First-principles data

With transition-state theory on rev-vdW-DF2//r2SCAN+rVV10, we obtain for the reaction Si(nPr)Cl3 → SiC3H7Cl* + Cl* + Cl* (in which further bonds part too; Si(nPr)Cl3 = trichloro(propyl)silane) on clean Ru(0001) (supercell area 1.01 nm², p_gas = 10 Pa) (remark: this method missed its lab check on sticking probabilities) an Arrhenius activation energy referenced to the adsorbed state at 250 °C of 0.35 eV, a base-10 logarithm of the unimolecular rate constant from the adsorbed state in s⁻¹ at 250 °C of 9.0 and a log10 of the reaction probability at 250 °C of -1.4.
Calculations on the reaction PhNMe2 → C8H10N* + H* (by C-H scission; PhNMe2 = N,N-dimethylaniline) on clean W(110) (supercell area 1.13 nm², p_gas = 10 Pa) with transition-state theory on optB88-vdW//r2SCAN+rVV10 (remark: r2SCAN+rVV10 missed its lab check on sticking probabilities) yield an Arrhenius activation energy referenced to the adsorbed state at 250 °C of 0.76 eV, a base-10 logarithm of the unimolecular rate constant from the adsorbed state in s⁻¹ at 250 °C of 5.8, a log10(k_rev/s⁻¹) at 250 °C of -0.4 and a log10 of the reaction probability at 250 °C of 0.0.
With transition-state theory on rev-vdW-DF2//r2SCAN+rVV10, we obtain for the reaction N-H* + Ru(C6H6)(chd) → N-Ru(C6H6)(chd·H)* (Ru(C6H6)(chd) = (benzene)(1,3-cyclohexadiene)ruthenium) at a full inhibitor layer of acetic acid (bound by AcOH + NH2* → C2H3O2* + NH3; 4.3 per nm²) on amorphous Si3N4 surface with 4.3 NH2 nm⁻² and 4.3 NH nm⁻² (supercell area 1.16 nm², p_gas = 10 Pa) (remark: not checked against measurements; a spectator ligand has slipped on or left its metal; its edge-sharing tetrahedra may be unusually reactive; one patch of a glass that a learned potential made; the slab has a lower form; with estimated vibrations) an Arrhenius activation energy referenced to the adsorbed state at 250 °C of 2.05 eV, a base-10 logarithm of the unimolecular rate constant from the adsorbed state in s⁻¹ at 250 °C of -6.5, a log10(k_rev/s⁻¹) at 250 °C of 12.1 and a log10 of the forward turnover frequency in s⁻¹ at 250 °C, neglecting the reverse reaction of -14.5.
Calculations on the reaction MoCl5 → MoCl4* + Cl* at a full inhibitor layer of hexafluoroacetylacetone (enol) (bound by Hhfac + OH* → C5HO2F6* + H2O; 2.7 per nm²) on amorphous Al2O3 with 7.2 OH per nm² (1.11 nm² cell, gas at 10 Pa) with transition-state theory on rev-vdW-DF2//r2SCAN+rVV10 (remark: not checked against measurements; an unconfirmed saddle; one patch of a glass that a learned potential made; the slab has a lower form; with estimated vibrations) yield an Arrhenius activation energy referenced to the adsorbed state at 400 °C of 2.14 eV, a base-10 logarithm of the unimolecular rate constant from the adsorbed state in s⁻¹ at 400 °C of -5.7 and a log10 of the forward turnover frequency in s⁻¹ at 400 °C, neglecting the reverse reaction of -16.2.
Calculations on the reaction [C4H9S]* + MoCl5 → Cl* + [C4H9S]MoCl4 at a full inhibitor layer of butanethiol (bound by BuSH + OH* → C4H9S* + H2O; 3.3 per nm²) on amorphous HfO2 with 6.7 OH/nm² (supercell area 1.19 nm², p_gas = 10 Pa) with transition-state theory on rev-vdW-DF2//r2SCAN+rVV10 (remark: not checked against measurements; an unconfirmed saddle; one patch of a glass that a learned potential made; with estimated vibrations) yield an Arrhenius activation energy referenced to the adsorbed state at 400 °C of 0.46 eV, a base-10 logarithm of the unimolecular rate constant from the adsorbed state in s⁻¹ at 400 °C of 9.7 and a log10 of the reaction probability at 400 °C of -0.1.
With transition-state theory on optB88-vdW//r2SCAN+rVV10, we obtain for the reaction O-H* + Ta(NMe2)5 → O-Ta(NMe2)4* + HNMe2 (Ta(NMe2)5 = pentakis(dimethylamido)tantalum) at a full inhibitor layer of (dimethylamino)trimethylsilane (bound by SiMe3(NMe2) + H* → SiC3H9* + C2H7N; 2.8 per nm²), less one molecule per cell, on amorphous SiO2 with 4.1 OH/nm² (supercell area 1.45 nm², p_gas = 10 Pa) (remark: not checked against measurements; one patch of a glass that a learned potential made; the slab has a lower form; with estimated vibrations) an Arrhenius activation energy referenced to the adsorbed state at 250 °C of 0.64 eV, a base-10 logarithm of the unimolecular rate constant from the adsorbed state in s⁻¹ at 250 °C of 5.1, a log10(k_rev/s⁻¹) at 250 °C of 7.2 and a log10 of the reaction probability at 250 °C of -6.0.
With transition-state theory on optB88-vdW//r2SCAN+rVV10, we obtain for the reaction [C2H3O2]* + WCl5 → Cl* + [C2H3O2]WCl4* at a full inhibitor layer of acetic acid (bound by AcOH → C2H3O2* + ½ H2; 5.6 per nm²) on bare TiN(100) (1.78 nm² cell, gas at 10 Pa) (remark: not checked against measurements; an unconfirmed saddle; each molecule is taken to wait as the bound ion; the adsorbed precursor is ionized, so this holds only at about one per cell; with estimated vibrations) an Arrhenius activation energy referenced to the adsorbed state at 400 °C of 0.87 eV, a base-10 logarithm of the unimolecular rate constant from the adsorbed state in s⁻¹ at 400 °C of 4.1 and a log10 of the forward turnover frequency in s⁻¹ at 400 °C, neglecting the reverse reaction of 0.1.
With transition-state theory on r2SCAN+rVV10, we obtain for the reaction CHO2* + H2 → HCOOH + H* at a full inhibitor layer of HCOOH (bound by HCOOH → CHO2* + ½ H2; 6.7 per nm²) on bare Cu(111) (1.48 nm² cell, gas at 10 Pa) (remark: this method missed its lab check on layers' densities and losses) an Arrhenius activation energy referenced to the adsorbed state at 250 °C of 0.52 eV, a log10(A / s⁻¹) for the reaction from the adsorbed state at 250 °C of 11.6, a base-10 logarithm of the unimolecular rate constant from the adsorbed state in s⁻¹ at 250 °C of 6.5, a log10(k_rev/s⁻¹) at 250 °C of 5.1, a kB T² d ln k_des/dT for the gaseous product at 250 °C of 1.00 eV and a log10 of the product desorption prefactor in s⁻¹ (250 °C) of 17.1.